Computed values

Task: estimate the r2SCAN+rVV10 result for Hf0.5Zr0.5O2 in the tetragonal P42/nmc structure with Mn replacing 9.38% of the cations, charge-balanced by vacancies on 4.69% of the O sites (zero external stress, random alloy modelled by one Zr15Hf14Mn3O61 SQS) (remark: the tetragonal cell is distorted, and is tetragonal only on average; an electronic state is unsure).
Answer: effective coordination number around Mn 5.5, mean bond distance of Mn to its bonded neighbours 2.203 Å, effective coordination number around Hf 6.7, mean bond distance of Hf to its bonded neighbours 2.130 Å, effective coordination number around Zr 6.8 and mean bond distance of Zr to its bonded neighbours 2.153 Å

Task: estimate the r2SCAN+rVV10 result for tetragonal (P42/nmc) HfO2 with Mn on 9.38% of the cation sites and compensating vacancies on 4.69% of the O sites (stress-free, one quasi-random Hf29Mn3O61 cell) (remark: the tetragonal cell is distorted, and is tetragonal only on average).
Answer: effective coordination number around Mn 5.6, mean bond distance of Mn to its bonded neighbours 2.176 Å, effective coordination number around Hf 6.8, mean bond distance of Hf to its bonded neighbours 2.137 Å, effective coordination number around O 3.6 and mean bond distance of O to its bonded neighbours 2.142 Å